With HSE06, we obtain for W on Hf's site next to a vacancy of O in monoclinic HfO2 (P21/c) (charge +1, spin 1/2, on the O site with 4 Hf at a mean 2.20 Å, about C1 symmetry, nucleus: Hf with 7 O at 2.03 to 2.25 Å, 3.34 Å from the atom with the most spin) (remark: hardly checked against measurements for such a metal; the isotropic part lacks core polarization) an A_iso(¹⁷⁷Hf) of 11.5 MHz and a ¹⁷⁷Hf dipolar HFC A_dip (A∥ = A_iso + 2A_dip) of 0.51 MHz.